According to PBEsol ΔSCF on r2SCAN geometries, Au substituting for Zr in monoclinic zirconium(IV) oxide in #14 (charge +1, atom: Au with 6 O at 1.97 to 2.10 Å, part of the defect) (remark: such values missed their lab check, which had only other elements; the frozen core may make Au's shifts too large; less sure, as charge may have moved towards the hole) has a core-level Au 4f binding-energy shift (relative to Au on Zr's site at charge -3) of 4.40 eV.

According to harmonic transition-state theory on r2SCAN+rVV10//rev-vdW-DF2, the reaction Hf(N(CH3)2)3(NH3)(Cp)* → Hf(N(CH3)2)3(NH2)(Cp)* + H* on Hf/N-terminated HfN(100) (remark: the same calculation in rev-vdW-DF2 missed its lab check on barriers; a much lower path may exist) has a log10 of the forward rate constant in s⁻¹ (200 °C) of -4.1, a log10 of the forward rate constant in s⁻¹ (300 °C) of -1.3, a log10 of the forward rate constant in s⁻¹ (400 °C) of 0.7 and a log10 of the backward rate constant in s⁻¹ (300 °C, per site at unit coverages) of -19.2.